DFT results

compound & space group & case & functional & remark & result \\
\hline
In4 O9 Sc2 & P-3c1, #165 & Sc-site Mg & r²SCAN with HSE06 band edges & further charges may be stable & unpaired-spin count for q = 0 1; unpaired-spin count for q = -1 0.00 \\
Sr2YAg5S6 & C2/m & F on S's site, site 4i at 0.4 0 0.27 & r²SCAN with HSE06 band edges & - & E_ZPL (electron capture, initial charge 0) 1.18 eV; Franck–Condon shift for electron capture at charge 0 0.41 eV; average phonon energy for electron capture in charge state 0 22 meV; lower bound on the electron–phonon coupling strength (Huang–Rhys S) for electron capture at defect charge 0 18.8; classical barrier for nonradiative electron capture in the 0 charge state 0.36 eV; peak emission energy Eem for electron capture at charge 0 (if radiative) 0.77 eV \\
Ag1 Cd1 Cu1 Se4 Si1 & I-4, #82 & missing Se atom & DD-RSH-CAM & - & (+2/0) defect level above the top of the valence band 0.63 eV; (+2/0) defect level below the bottom of the conduction band 1.22 eV; (0/−1) defect level above the top of the valence band 1.82 eV; (0/−1) defect level below the bottom of the conduction band 0.03 eV \\
(110)-oriented La4 Li1 Ni1 O8 surface & Cmmm, #65 & top layer a half layer of Li, then La, from the bulk band edges & r²SCAN+U & - & ionisation energy 3.8 eV \\
CuSO4 & Pnma & (110) surface, ending in O over 2 O & r2SCAN meta-GGA & - & filled surface-state level above Ev 0.11 eV; energy of the lowest unoccupied surface state below the CBM 0.42 eV; directionally averaged tensile surface stress 0.9 N/m \\
Mg3ZnO4 & Cmmm & O vacancy, site 4h at 0.25 0 0.5 & r²SCAN with HSE06 band edges & further charges may be stable & (+2/+1) defect level above the top of the valence band 2.70 eV; (+2/+1) defect level below the bottom of the conduction band 2.59 eV; (+1/0) defect level above the top of the valence band 3.17 eV; (+1/0) defect level below the bottom of the conduction band 2.12 eV \\
4H-SnS2 & P63mc & S vacancy, site 2a at 0 0 0.12, in the growth that favours it most & r²SCAN+rVV10 with HSE06 band edges & further charges may be stable & defect formation energy at the valence band maximum (q = +2) -1.01 eV; defect formation energy at the valence band maximum (q = +1) 0.21 eV; defect formation energy at the valence band maximum (q = 0) 1.55 eV \\
orthorhombic perovskite calcium zirconium sulfide & - & Zr-site Al & HSE06 hybrid DFT & - & (+3/−1) defect level above the top of the valence band 0.71 eV; (+3/−1) defect level below the bottom of the conduction band 1.31 eV \\
silver gallium sulfide & Pna21, #33 & Ga-site Co & HSE06 hybrid DFT & - & (0/−1) defect level above the top of the valence band 0.35 eV; (0/−1) defect level below the bottom of the conduction band 2.04 eV \\
RuGa2 & Fddd & Ge on Ga's site & r²SCAN with HSE06 band edges & - & (+1/0) defect level above the top of the valence band 0.58 eV; (+1/0) defect level below the bottom of the conduction band 0.01 eV \\
(01-12)-oriented Ir1 La2 Rh3 surface & R-3m, #166 & top layer a half layer of La, then RhIr & r2SCAN meta-GGA & - & WF 3.3 eV \\
clinopyroxene zinc metasilicate & C2/c, #15 & O-site F, 8f (0.12, 0.26, 0.13) & r²SCAN with HSE06 band edges & - & zero-phonon line for hole capture in charge state 0 4.49 eV; reorganization energy for hole capture by the q = 0 defect 1.45 eV; average phonon energy for hole capture in charge state 0 58 meV; lower bound on the electron–phonon coupling strength (Huang–Rhys S) for hole capture at defect charge 0 25.2; classical activation energy for non-radiative capture of a hole by the defect with charge 0 1.58 eV; peak photon energy emitted if hole capture by the 0 charge state is radiative 3.03 eV \\